First-principles data

Sc11Mg9Pt4 (Cmmm) by DFT (r2SCAN) → energy of formation -0.53 eV/atom
IrPdSe₄ (P2/m) by r2SCAN+rVV10 → energy of formation -0.35 eV/atom
cobalt(II) oxide (CoO) (R-3m) by r2SCAN+U → energy of formation -1.23 eV/atom; vs expt.: CoO (cubic, Fm-3m): formation enthalpy = -239.3 kJ/mol, or -1.24 eV/atom (298 K)
Zn₂Sr₃Si₃ (Cmcm) by DFT (r2SCAN) → energy of formation -0.45 eV/atom
Rb₂SeBr₂Cl₄ (I4/mmm) by r2SCAN+rVV10 → energy of formation -1.29 eV/atom
ZnCdCs₂Cl₆ (Fm-3m) by r2SCAN+rVV10 → energy of formation -1.84 eV/atom
NaLa2CuS4 (Cmcm) by r2SCAN+rVV10 → energy of formation -1.86 eV/atom
Cu₂Ni₄Sr₃P₆ (Immm) by DFT (r2SCAN) → energy of formation -0.78 eV/atom